Relaxed structures from a DFT study of the aqueous equilibrium [Bi(C6H5O2)(H2O)7]²⁺ ⇌ [Bi(C6H4O2)(H2O)3]⁺ + 4 H2O + H⁺; ligand, in any protonation state: catecholate

They can include metastable forms and fragments. Learned potentials proposed many of the starting structures.

A dissolved species (1 Bi, 6 C, 19 H and 9 O atoms, charge +2, singlet), relaxed in B3LYP-D4 in a continuum of water:
35
pbc="F F F"
Bi -1.448 -0.055 0.294
O 1.253 0.816 -2.079
C 2.155 0.604 -1.055
C 3.479 0.247 -1.306
C 4.358 0.007 -0.243
C 3.9 0.12 1.072
C 2.571 0.48 1.322
C 1.675 0.74 0.27
O 0.412 1.129 0.513
H 3.814 0.156 -2.343
H 5.394 -0.272 -0.45
H 4.576 -0.07 1.91
H 2.201 0.583 2.346
O -2.796 -2.396 0.44
O -1.726 -0.261 2.819
O 0.113 -1.903 1.152
O -1.464 1.557 -1.664
O -2.357 2.135 1.2
O -0.496 -1.338 -1.655
O -3.938 0.168 -0.714
H 1.708 0.826 -2.937
H -3.13 -2.664 -0.432
H -2.202 -3.116 0.708
H -1.035 -0.812 3.224
H -1.681 0.592 3.281
H 0.942 -1.531 1.5
H 0.383 -2.43 0.381
H -0.527 1.529 -1.954
H -1.979 1.227 -2.418
H -2.628 2.694 0.453
H -1.654 2.639 1.646
H 0.128 -0.703 -2.069
H -1.182 -1.505 -2.323
H -4.579 -0.282 -0.14
H -4.241 1.089 -0.751

A dissolved species (1 Bi, 6 C, 17 H and 8 O atoms, charge +2, singlet), relaxed in B3LYP-D4 in a continuum of water:
32
pbc="F F F"
Bi 0.268 0.262 -1.712
O 1.23 -1.53 1.417
C 0.229 -0.796 2.018
C -0.442 -1.252 3.153
C -1.483 -0.496 3.705
C -1.854 0.715 3.112
C -1.178 1.171 1.975
C -0.122 0.434 1.416
O 0.561 0.897 0.348
H -0.145 -2.206 3.596
H -2.002 -0.861 4.594
H -2.668 1.309 3.534
H -1.448 2.119 1.503
O 1.328 -0.813 -3.978
O 2.414 -0.784 -1.053
O -0.222 -2.083 -0.977
O -0.663 2.653 -1.91
O 2.111 1.843 -2.176
O -2.235 0.092 -1.111
H 1.474 -2.293 1.966
H 1.356 -1.783 -3.939
H 2.253 -0.545 -4.103
H 2.266 -1.078 -0.128
H 2.617 -1.587 -1.561
H 0.245 -2.21 -0.125
H -1.165 -2.221 -0.788
H -1.417 2.713 -2.521
H -1.013 2.934 -1.047
H 1.871 2.759 -1.957
H 2.908 1.642 -1.656
H -2.701 0.875 -1.449
H -2.372 0.12 -0.147

A dissolved species (1 Bi, 6 C, 15 H and 7 O atoms, charge +2, singlet), relaxed in B3LYP-D4 in a continuum of water:
29
pbc="F F F"
Bi 1.197 -1.155 -0.456
O -1.242 -0.663 -0.507
C -1.559 0.54 0.097
C -2.83 1.102 0.063
C -3.056 2.316 0.725
C -2.007 2.94 1.41
C -0.731 2.367 1.436
C -0.486 1.155 0.774
O 0.734 0.584 0.775
H -3.629 0.59 -0.478
H -4.05 2.767 0.703
H -2.18 3.885 1.93
H 0.094 2.851 1.962
O 0.008 -2.642 1.162
O 3.261 0.25 -0.967
O 2.731 -1.545 1.518
O -0.098 -2.881 -2.041
O 0.771 0.206 -2.52
H -1.841 -0.915 -1.229
H -0.922 -2.372 1.253
H 0.387 -2.586 2.056
H 3.316 1.003 -0.353
H 4.086 -0.246 -0.832
H 2.759 -0.749 2.077
H 3.65 -1.688 1.236
H 0.277 -2.888 -2.937
H -0.006 -3.794 -1.725
H -0.081 0.675 -2.502
H 1.447 0.895 -2.633

A dissolved species (1 Bi, 6 C, 13 H and 6 O atoms, charge +2, singlet), relaxed in B3LYP-D4 in a continuum of water:
26
pbc="F F F"
Bi -0.445 -1.335 -1.405
O 0.075 1.118 -1.265
C 0.332 1.495 0.041
C 0.814 2.752 0.392
C 1.026 3.048 1.744
C 0.748 2.085 2.72
C 0.268 0.823 2.358
C 0.056 0.51 1.008
O -0.402 -0.709 0.643
H 1.02 3.485 -0.392
H 1.406 4.032 2.028
H 0.911 2.314 3.776
H 0.057 0.06 3.111
O -2.305 -2.725 -0.619
O -2.553 0.01 -1.672
O 0.453 -3.421 -0.436
O 2.083 -1.195 -1.264
H -3.126 -0.299 -2.394
H -2.099 -3.218 0.195
H 1.425 -3.39 -0.469
H 2.399 -0.396 -0.807
H -3.102 -2.204 -0.413
H -2.328 0.931 -1.889
H 0.197 -4.221 -0.928
H 2.489 -1.162 -2.147
H 0.6 1.61 -1.919

A dissolved species with 12 outer waters (1 Bi, 6 C, 39 H and 19 O atoms, charge +2, singlet), relaxed in B3LYP-D4 in a continuum of water:
65
pbc="F F F"
Bi 0.294 -0.153 0.317
O -2.145 -0.09 0.56
C -2.59 1.012 1.251
C -3.927 1.397 1.288
C -4.296 2.528 2.029
C -3.323 3.251 2.727
C -1.98 2.86 2.685
C -1.594 1.734 1.945
O -0.312 1.327 1.876
H -4.668 0.811 0.74
H -5.344 2.836 2.06
H -3.608 4.132 3.308
H -1.213 3.423 3.222
O -0.636 -2.156 1.687
O 2.39 0.92 -0.682
O 2.075 -0.504 2.131
O -0.449 -1.624 -1.733
O -0.444 1.646 -1.129
H -2.664 -0.335 -0.28
H -1.486 -1.842 2.036
H -0.07 -2.379 2.479
H 2.884 1.51 -0.045
H 3.008 0.193 -0.954
H 2.229 0.363 2.573
H 2.944 -0.819 1.754
H 0.343 -1.754 -2.316
H -0.668 -2.512 -1.361
H -1.386 1.709 -1.446
H 0.143 1.848 -1.896
O 1.732 0.166 -4.937
H 0.924 0.202 -5.472
H 1.646 0.906 -4.287
O -2.97 1.901 -2.04
H -3.257 0.964 -2.011
H -3.49 2.337 -1.347
O 1.123 -2.539 3.656
H 0.831 -2.264 4.539
H 1.574 -1.75 3.268
O 1.801 -1.911 -3.233
H 1.874 -2.75 -3.714
H 1.766 -1.198 -3.928
O -3.109 -0.852 -1.697
H -3.548 -1.723 -1.519
H -2.198 -1.092 -1.981
O -3.939 -3.371 -1.08
H -3.046 -3.634 -0.755
H -4.521 -3.435 -0.307
O 3.843 -1.177 -1.6
H 4.607 -0.959 -2.155
H 3.15 -1.531 -2.216
O 1.918 2.055 3.099
H 1.855 2.341 4.022
H 0.989 1.94 2.761
O 3.603 2.595 1.022
H 3.07 2.486 1.845
H 4.502 2.325 1.263
O -1.305 -3.831 -0.364
H -1.039 -3.391 0.479
H -0.893 -4.708 -0.357
O 4.293 -1.57 1.09
H 5.124 -1.114 1.295
H 4.192 -1.494 0.113
O 1.529 2.053 -2.97
H 1.827 2.962 -3.124
H 2.034 1.725 -2.182

A dissolved species with 12 outer waters (1 Bi, 6 C, 41 H and 20 O atoms, charge +2, singlet), relaxed in B3LYP-D4 in a continuum of water:
68
pbc="F F F"
Bi 0.087 0.316 -0.488
O 0.209 -1.84 2.522
C -0.822 -1.091 3.025
C -1.725 -1.599 3.963
C -2.786 -0.81 4.424
C -2.952 0.491 3.941
C -2.05 1.002 3
C -0.975 0.228 2.537
O -0.083 0.746 1.661
H -1.593 -2.619 4.329
H -3.482 -1.221 5.158
H -3.779 1.111 4.293
H -2.156 2.018 2.613
O -0.821 -0.67 -2.834
O 2.106 -0.84 0.551
O -0.425 -2.11 -0.136
O -0.717 2.645 -0.991
O 2.081 1.955 -0.681
O -2.417 0.192 -0.283
H 0.314 -2.708 3.003
H -1.334 -1.476 -2.654
H 0.068 -0.955 -3.187
H 1.713 -1.345 1.291
H 2.482 -1.491 -0.104
H -0.347 -2.246 0.834
H -1.353 -2.326 -0.419
H -1.691 2.747 -1.065
H -0.349 3.316 -0.365
H 1.782 2.854 -0.412
H 2.799 1.731 -0.037
H -2.848 0.927 -0.808
H -2.696 0.321 0.641
O -2.098 1.449 -4.089
H -1.336 2.076 -4.078
H -1.704 0.622 -3.73
O -3.269 2.191 -1.786
H -2.963 1.96 -2.708
H -4.175 2.527 -1.851
O 0.609 -4.173 3.752
H 1.49 -4.531 3.559
H -0.007 -4.865 3.46
O 0.083 3.117 -3.65
H 0.917 2.601 -3.711
H -0.146 3.06 -2.697
O 1.711 -1.118 -3.585
H 2.198 -1.575 -2.864
H 2.022 -0.183 -3.549
O 0.992 -4.251 -1.216
H 0.436 -3.547 -0.809
H 1.081 -4.931 -0.531
O 1.626 2.596 2.645
H 2.485 2.235 2.346
H 0.981 1.909 2.344
O 2.403 1.554 -3.374
H 2.424 1.735 -2.403
H 3.256 1.858 -3.719
O 0.902 4.133 0.543
H 1.118 5.076 0.587
H 1.177 3.725 1.408
O 2.957 -2.426 -1.426
H 2.369 -3.225 -1.366
H 3.866 -2.756 -1.479
O 3.739 1.182 1.33
H 3.32 0.302 1.175
H 4.697 1.048 1.27
O -2.835 -2.331 -1.26
H -3.569 -2.874 -0.936
H -2.997 -1.422 -0.926

A dissolved species with 12 outer waters (1 Bi, 6 C, 43 H and 21 O atoms, charge +2, singlet), relaxed in B3LYP-D4 in a continuum of water:
71
pbc="F F F"
Bi -0.003 0.461 -0.502
O 0.33 -1.431 2.845
C -0.951 -1.017 3.113
C -1.814 -1.753 3.929
C -3.131 -1.323 4.133
C -3.581 -0.149 3.519
C -2.717 0.585 2.701
C -1.395 0.167 2.475
O -0.565 0.877 1.694
H -1.45 -2.67 4.398
H -3.797 -1.907 4.773
H -4.606 0.196 3.675
H -3.052 1.503 2.214
O 0.744 -1.117 -2.546
O 1.988 -0.188 0.942
O -0.329 -2.025 0.211
O -0.488 2.876 -0.102
O 2.059 1.849 -1.189
O -2.41 0.04 -0.748
H 0.606 -2.209 3.404
H 1.074 -1.992 -2.244
H 1.435 -0.751 -3.152
H 1.567 -0.593 1.728
H 2.571 -0.881 0.546
H 0.019 -2.024 1.129
H -1.287 -2.242 0.311
H -1.162 3.263 -0.715
H -0.909 2.811 0.773
H 2.32 2.428 -0.42
H 2.832 1.256 -1.355
H -3.022 0.81 -0.59
H -2.741 -0.707 -0.2
O -0.879 1.503 -2.815
H -0.074 1.835 -3.292
H -1.219 0.738 -3.339
O 2.685 -0.027 -4.134
H 3.365 0.011 -3.417
H 3.075 -0.541 -4.856
O 4.119 0.15 -1.845
H 4.028 -0.678 -1.311
H 5.039 0.439 -1.746
O 3.563 -2.034 -0.315
H 2.905 -2.685 -0.661
H 4.225 -2.542 0.177
O -4.091 2.125 -0.477
H -4.114 2.482 0.424
H -3.577 2.783 -1.002
O 2.77 3.346 0.931
H 2.516 4.274 0.814
H 2.219 3.02 1.691
O -2.324 3.571 -1.971
H -1.881 2.85 -2.491
H -2.332 4.364 -2.526
O -3.02 -2.256 0.639
H -3.231 -2.208 1.587
H -3.624 -2.917 0.266
O 1.197 -3.485 4.312
H 0.862 -4.343 4.006
H 2.163 -3.566 4.262
O 1.284 2.317 2.961
H 0.577 1.775 2.512
H 0.805 2.988 3.469
O 1.456 2.46 -3.801
H 1.739 2.463 -2.858
H 1.896 1.653 -4.145
O -1.577 -0.893 -3.964
H -1.405 -1.005 -4.911
H -0.737 -1.155 -3.515
O 1.452 -3.438 -1.256
H 1.29 -4.362 -1.495
H 0.717 -3.156 -0.66
